Simulation summary

With r²SCAN+SOC, we obtain for the (100) surface of Zr3Ta2C5 in C2/m (d_slab = 14.0 Å) a work function Φ of 4.65 eV. With HISS, we obtain for a Ga atom occupying a Zn lattice site (Ga_Zn) in Sr2ZnIn2 in C2/m (1/6 substitution) an electronic density of states near the Fermi level (within about 0.4 eV) of 0.506 states/eV per atom. With r²SCAN, we obtain for the (110) surface of LaPdIn4 in Cmcm (d_slab = 8.8 Å) an average nearest-neighbor distance of 2.850 angstrom, a slab thickness between the outermost nuclei of 8.049 angstrom and a smallest interatomic separation of 2.682 angstrom. With r²SCAN, we obtain for CaPdNiAl5 in Imm2 an electronic density of states near the Fermi level (within about 0.4 eV) of 0.328 states/eV per atom. Calculations on a neutral Sc-on-Sn antisite (site 2 of 2) in ScAgSn2Se4 in P2/m (32-atom cell, from the pure elements) with LDA (remark: doubtful: it includes the strain energy of another functional's geometry) yield a defect formation enthalpy ΔHf of -2.54 eV. With HSE, we obtain for the (110) surface of Zr2NbAg in P4/mmm (d_slab = 9.6 Å) a calculated band gap of 0.00 eV. With r²SCAN+rVV10, we obtain for a neutral Hf-site vacancy (V_Hf) in Hf2TiNi4Si4 in Immm (33-site supercell, all Δμ = 0 relative to the elemental phases) a defect formation enthalpy ΔHf of 4.49 eV. With HSE, we obtain for the (100) surface of Ba2Cu4Zn5 in C2/m (d_slab = 5.1 Å) a work function Φ of 2.11 eV. Calculations on a neutral Co-on-Al antisite defect (Co_Al) in FeCo2Al4 in I4/mmm (28-site supercell, all Δμ = 0 relative to the elemental phases) with PET-OMat-S (machine-learned potential) yield a defect formation enthalpy ΔHf of 1.46 eV. With TASK, we obtain for the (001) surface of CdHgTe2 in Pnma (6.0 Å film) an electron affinity (EA) of 3.56 eV. Calculations on CaCu2O3 in Pmmn with AM05 yield an electronic density of states near the Fermi level (within about 0.4 eV) of 0.286 states/eV per atom. Calculations on Ca2AgAu3Ge2S8 in P2 with GGA-PBEsol yield a V/N of 22.4 A^3/atom.